DFT results

r²SCAN run on Ge₃Si₃N₈ [P3, #143], Ga-for-Ge substitution (site 1 of 2), 1 in 6 finished: net spin moment of the cell = 1 μB, largest spin moment on one atom = 0.532 μB
vdW-DF run on Fe3Al2Si3 [P-1], Ta substituting for Fe (12-fold site), 1 in 12 finished: net spin moment of the cell = 0.999 μB, largest spin moment on one atom = 0.495 μB
r²SCAN run on Ga₅AlP₆ [Pmm2, #25], neutral P vacancy defect (site 3 of 4), 24-atom cell (remark: doubtful: the moment doesn't fit the electron count, so bands are partly filled on this k-mesh) finished: net spin moment of the cell = 0.889 μB, largest spin moment on one atom = 0.105 μB
r2SCAN+rVV10 run on zircon-type LuVO4 [I41/amd], W substituting for Lu, 16.7% W finished: net spin moment of the cell = 3 μB, largest spin moment on one atom = 0.721 μB
PBEsol+SOC run on UFe₈Al₄ [I4/mmm, #139], Co-for-Fe substitution (site 2 of 2), 12.5% Co (remark: doubtful: differences from other cells or methods may come from unequal k-meshes, smearings or other settings) finished: net spin moment of the cell = 10.27 μB
GGA-PBEsol run on cubic barium stannate, Ce-for-Ba substitution, 1 in 8 (remark: doubtful) finished: net spin moment of the cell = 1.259 μB, largest spin moment on one atom = 0.986 μB
GGA-PBEsol run on BaSr₂ZnF₈ [P2/m, #10], neutral Sr vacancy defect, 36-atom cell finished: net spin moment of the cell = 2 μB, largest spin moment on one atom = 0.142 μB
GGA-PBEsol run on calcium orthostannate [Pbam, #55], Rh-for-Ca substitution, 1 in 8 finished: net spin moment of the cell = 3 μB, largest spin moment on one atom = 2.085 μB
PBEsol+SOC run on TeO3 [R-3c], Sn substituting for Te, 1 in 8 finished: net spin moment of the cell = 2 μB, largest spin moment on one atom = 0.152 μB, largest orbital moment on one atom, in size = 0.003 μB
r2SCAN+D3(BJ) run on Ga₃Al₄BN₈ [Cm, #8], neutral Al vacancy defect (site 2 of 3), 32-atom cell finished: net spin moment of the cell = 3 μB, largest spin moment on one atom = 0.600 μB
DD-r2SCANH run on Ga₂BP₃ [P3m1, #156], neutral B vacancy defect (site 1 of 2), 48-atom cell (remark: doubtful) finished: net spin moment of the cell = 1 μB
HSEsol run on V₂NbMoS₈ [Imm2, #44], Ti-for-vanadium substitution, 1 in 4 finished: net spin moment of the cell = 3.002 μB, largest spin moment on one atom = 1.079 μB